DFT results

| crystal | system | theory | remark | result |
|---|---|---|---|---|
| amorphous SiO2 surface model (OH coverage = 4.1 nm⁻²) | band of the Si-O stretch of O bonded to Hf and Si (mixed with the motion of the slab's own bonds; Hf-O stretch of O bonded to Hf and Si; one mode per cell) at the reacting site after the step O-H* + HfCl4 → O-HfCl3* + HCl, 1.5 nm² supercell | DFT (PBEsol) | not checked against measurements; one small patch, and a learned potential made the glass; the product may have lower forms; rough, from few k-points | absolute IR intensity A per cell (E ∥ surface, both directions summed) 510 km/mol |
| clean (0001) surface of the β polymorph of Si3N4 | band of the N-C stretch of CH2 bonded to C and N (mixed with the rock of CH3 bonded to N; rock of CH3 bonded to C; the 2nd highest in wavenumber of 3 such; 2 modes per cell) at the reacting site after the step Hf(NEtMe)4 → Hf(NEtMe)3* + NEtMe*, 1.5 nm² supercell | DFT (PBEsol) | not checked against measurements; the product may have lower forms | IR intensity per cell from the dynamic dipole normal to the surface 41 km/mol |
| clean 2×1-reconstructed Si(001) surface | band of the Si-H stretch of SiH bonded to three Si (one mode per cell) at the reacting site after the step SiHCl3(g) → SiCl3* + H* (at the two atoms of one dimer (bare Si and bare Si)), 2.4 nm² supercell | r2SCAN+rVV10 | not checked against measurements; this method's intensities are noisy on Si and Ge, and weak ones by twofold or more; the product may have lower forms | IR intensity per cell from the dynamic dipole normal to the surface 8.0 km/mol |
| α-Al2O3(0001) (hydroxylated, bridging OH: 15.3 nm⁻²) | band of the bend of OH bonded to two Al (2 modes per cell) at the reacting site after the step O-H* + SiH2Cl2 → O-SiH2Cl* + HCl, 1.4 nm² supercell | r2SCAN+rVV10 | not checked against measurements; the product may have lower forms; less sure, as it couples to atoms that were held | IR intensity per cell from the dynamic dipole normal to the surface 16 km/mol |